First-principles data

ScAg2InO4 (#164); HSE12s; computed band gap: 2.44 eV